CHCHCHCHC adsorbate on the aluminum-terminated (001) face of θ-CuAl2
functional: rev-vdW-DF2
shortest bond from adsorbate C to surface Al: 1.97 Å
longest C-C bond length within the adsorbate: 1.54 Å
longest C-H bond length within the adsorbate: 1.11 Å

surface reaction Mo(NH)I3(ads) → MoI3(ads) + NH(ads) on Mo/N-terminated β-Mo2N(001)
functional: optB88-vdW//rev-vdW-DF2
remark: the same calculation in rev-vdW-DF2 missed its lab check; the program warned about an electronic state; only an estimate, as no saddle converged
activation barrier from the adsorbed reactant: 0.97 eV

free pair of neutral gallium and thallium atoms, lowest electronic state found, head-on collision, vs. center-of-mass energy
functional: scalar-relativistic Hartree-Fock
remark: not checked against measurements
distance of closest approach (at 300 eV): 0.927 Å
distance of closest approach (at 1000 eV): 0.681 Å
distance of closest approach (at 3000 eV): 0.502 Å

ScRh3 (space group Pm-3m), (001) top surface, current in that plane and perpendicular to [100], single crystal with fully diffuse surfaces
functional: r²SCAN + a Boltzmann size-effect model
remark: not checked against measurements; its bulk resistivity comes from a calculation that missed its lab check
square-wire resistivity at 295 K (5 nm wide): 31.2 μΩ cm
square-wire resistivity at 295 K (10 nm wide): 22.6 μΩ cm
square-wire resistivity at 295 K (20 nm wide): 18.3 μΩ cm

hydrogen-terminated silicon (110) surface with one H atom on each topmost Si, PCl3 adsorbed, 1.25 nm² supercell
functional: optB88-vdW//r²SCAN+rVV10
remark: not checked against measurements
molecular adsorption energy (negative if bound): -0.40 eV

scission of surface-bound Al(CH3)Cl2 into surface-bound AlCl2 and CH3 on Ru(0001)
functional: harmonic transition-state theory on optB88-vdW//rev-vdW-DF2
remark: the same calculation in rev-vdW-DF2 missed its lab check on barriers; a bond is so stretched that an adsorbate may be little more than its pieces; no saddle, as the path falls straight to the products
log10 of the forward rate constant in s⁻¹ (200 °C): 9.5
log10 of the forward rate constant in s⁻¹ (300 °C): 9.8
log10 of the forward rate constant in s⁻¹ (400 °C): 9.9

quartz (silica) (space group P3_221, no. 154), Si-site vacancy (V_Si), N↑ − N↓ equivalent to 1 μB at q = -1 and 0 μB at q = -2, higher-lying local minimum at q = -2
functional: DFT-HSE06
remark: one charge is never the lowest (negative U); one vibration describes it poorly; such values missed their lab check
Huang Rhys factor (charge -1, from the geometry of charge -2): 45
effective phonon energy (charge -1, along the -1/-2 configuration coordinate): 23 meV
Huang Rhys factor (charge -2, from the geometry of charge -1): 55
effective phonon energy (charge -2, along the -1/-2 configuration coordinate): 23 meV
emission width at 0 K (electron capture at charge -1): 0.59 eV
emission width at 0 K (hole capture at charge -2): 0.54 eV

OH-terminated amorphous Al2O3 (7.2 OH nm⁻²), reaction O-H* + MoCl5 → O-MoCl4* + HCl at a full inhibitor layer of butylsilane (bound by SiH3(nBu) + H* → SiC4H11* + H2; 2.7 per nm²), 1.11 nm² supercell
functional: optB88-vdW//r²SCAN+rVV10
remark: not checked against measurements; one patch of a glass that a learned potential made; the separated products may be too high; the slab has a lower form
reaction energy (from the separated reactants to the separated products): -0.41 eV